Calculated properties

Calculations on the reaction SiCl2(g) + H* → SiHCl2* (insertion in a surface bond) at a surface Si atom at a step's edge on H-passivated Si(001)-(2×1) with nonrebonded SB step edges (4.73 nm² surface cell) with transition-state theory on r2SCAN+rVV10 (remark: not checked against measurements) yield a log10 of the rate constant in s⁻¹ from the adsorbed state at 800 °C of 9.5 and a log10 of the rate constant in s⁻¹ from the adsorbed state at 1000 °C of 9.9.
Calculations on the reaction O-H* + AlMe3 → O-AlMe2* + CH4 (first ligand exchange) on α-cristobalite SiO2(101) surface with a single-silanol density of 4.9 nm⁻² (1.63 nm² surface cell) with transition-state theory on ωB97M-V//r2SCAN+rVV10 with a CCSD(T) cluster correction (remark: r2SCAN+rVV10 missed its lab check on barriers) yield a log10 of the rate constant in s⁻¹ from the adsorbed state at 400 °C of 9.0.
With transition-state theory on RPBE//r2SCAN+rVV10, we obtain for the etch step (*Si)SiCl3 → *SiCl + SiCl2(g) (SiCl2 leaving; once the site has reacted with 2 HCl) on Si0.5Ge0.5(100) 2×1 with a single Cl bonded to each dimer atom (1.22 nm² surface cell) (remark: r2SCAN+rVV10 missed its lab check on barriers; includes the strain of a crowded layer; one random arrangement of the alloy) a log10 of the barrier-crossing rate constant in s⁻¹ at 25 °C of -8.9, a log10 of the barrier-crossing rate constant in s⁻¹ at 250 °C of 0.5 and a log10 of the barrier-crossing rate constant in s⁻¹ at 600 °C of 5.6.
Calculations on the reaction O-H* + HfCl4 → O-HfCl3* + HCl (first ligand exchange) on non-crystalline InGaZnO4 with 6.9 surface OH per nm² (1.16 nm² surface cell) with transition-state theory on r2SCAN+rVV10 (remark: this method missed its lab check on barriers; a more strongly bound state lies off this path; one patch of a glass that a learned potential made; the products lie above the transition state) yield a log10 of the rate constant in s⁻¹ from the adsorbed state at 100 °C of -0.7, a log10 of the rate constant in s⁻¹ from the adsorbed state at 200 °C of 2.1, a log10 of the rate constant in s⁻¹ from the adsorbed state at 300 °C of 4.0 and a log10 of the rate constant in s⁻¹ from the adsorbed state at 400 °C of 5.3.
With transition-state theory on RPBE//r2SCAN+rVV10, we obtain for the reaction N-H* + N-AlCl2* → (N)2AlCl* + HCl (later ligand exchange; following N-H* + AlCl3 → N-AlCl2* + HCl; the grafted Al is bonded to one N and two NH2 of the surface) on AlN(10-10) surface terminated by one NH2 per top-layer Al and one H per top-layer N (0.93 nm² surface cell) (remark: r2SCAN+rVV10 missed its lab check on barriers; may be largely strain; other bonds change too; the products lie above the transition state; the saddle may be that of another motion) a log₁₀ of the first-order rate constant for barrier crossing at 100 °C, in s⁻¹ of -9.6, a log₁₀ of the first-order rate constant for barrier crossing at 200 °C, in s⁻¹ of -4.7, a log₁₀ of the first-order rate constant for barrier crossing at 300 °C, in s⁻¹ of -1.5 and a log₁₀ of the first-order rate constant for barrier crossing at 400 °C, in s⁻¹ of 0.7.
Calculations on the reaction N-H* + SiH2Cl2 → N-SiH2Cl* + HCl (first ligand exchange) on beta-Si3N4 (0001) surface, 6.0 NH2/nm² + 6.0 NH/nm² (1.50 nm² surface cell) with transition-state theory on ωB97M-V//r2SCAN+rVV10 (remark: r2SCAN+rVV10 missed its lab check on barriers; the products lie above the transition state; the saddle may be that of another motion) yield a log10 of the rate constant in s⁻¹ from the adsorbed state at 300 °C of 9.4 and a log10 of the rate constant in s⁻¹ from the adsorbed state at 400 °C of 9.8.